First-principles data

elemental silicon, interstitial niobium (Nb_{i}), charge +2, spin 3/2, about Td symmetry, nucleus: Si with 4 Si at 2.35 to 2.44 Å and 1 Nb at 2.79 Å, 2.79 Å from the atom with the most spin, mean of 6 alike
functional: r2SCAN on HSE06 geometries
remark: sensitive to the k-mesh; the isotropic part lacks core polarization
isotropic hyperfine constant a(²⁹Si): -4.71 MHz
²⁹Si anisotropic hyperfine parameter b (with A∥ = a + 2b): -4.61 MHz

beta-trisilicon tetranitride, aluminum–carbon complex (Al_{Si}–C_{N}), charge +1, spin 1/2, on the N site with 3 Si at a mean 1.73 Å, about C1 symmetry, nucleus: Si with 4 N at 1.67 to 1.96 Å, 2.86 Å from the atom with the most spin
functional: PBEsol on HSE06 geometries
remark: the isotropic part lacks core polarization
isotropic hyperfine constant a(²⁹Si): -28.9 MHz
²⁹Si anisotropic hyperfine parameter b (with A∥ = a + 2b): -3.56 MHz

4H-carborundum, interstitial tantalum (Ta_{i}), 4H polytype, charge 0, spin 1/2, about C3v symmetry, nucleus: Si with 4 C at 1.78 to 2.01 Å and 1 Ta at 2.25 Å, 2.25 Å from the atom with the most spin, mean of 3 alike
functional: DD-PBE0 on HSE06 geometries
remark: the isotropic part lacks core polarization
isotropic hyperfine constant a(²⁹Si): 9.12 MHz
²⁹Si anisotropic hyperfine parameter b (with A∥ = a + 2b): -1.86 MHz

α-quartz SiO2 [P3221], vacancy of Si next to interstitial H, charge +1, spin 1, about C1 symmetry, nucleus: Si with 4 O at 1.58 to 1.69 Å, 3.9 Å from the atom with the most spin
functional: DD-PBE0 on HSE06 geometries
remark: the isotropic part lacks core polarization
isotropic hyperfine constant a(²⁹Si): -0.02 MHz
²⁹Si anisotropic hyperfine parameter b (with A∥ = a + 2b): -0.31 MHz

zinc blende SiGe, silicon-site copper (Cu_{Si}), an ordered alloy, charge -2, spin 1/2, about Cs symmetry, nucleus: Si with 4 Ge at 2.40 to 2.41 Å, 6.12 Å from the atom with the most spin, mean of 2 alike
functional: HSE06
remark: the isotropic part lacks core polarization
isotropic hyperfine constant a(²⁹Si): -7.76 MHz
²⁹Si anisotropic hyperfine parameter b (with A∥ = a + 2b): -1.69 MHz